The (010) surface of orthorhombic SrZrO₃ [Pnma] was studied in G0W0@r²SCAN, with the vacuum from r²SCAN (remark: from the mean of two faces 1.6 eV apart; about 1.6 eV more on a face of like energy), where its ionisation energy by G0W0 at the most stable face equals 6.32 eV and its electron affinity by G0W0 at the most stable face equals 0.42 eV. The (013) surface of orthorhombic BaY₂MgO₅ [Immm] was studied in band alignment in G0W0 (on r²SCAN's bands) (remark: about 0.7 eV less on a face of like energy), where its ionisation energy by G0W0 at the most stable face equals 6.52 eV and its electron affinity by G0W0 at the most stable face equals 1.42 eV.